DFT results

## RuNi3Nb8 [C2/m]
SG4 results
remark: doubtful: the cell and its end members may not have kept one structure
energy relative to the composition-weighted average of Nb2Ru and Nb2Ni in their I4/mmm forms: 41.23 meV/atom